Computed values

ordered W0.5Mo0.5N [Pmma] by optB88-vdW → density of electronic states g(E) within roughly 0.2 eV on either side of the Fermi level 0.437 states/eV per atom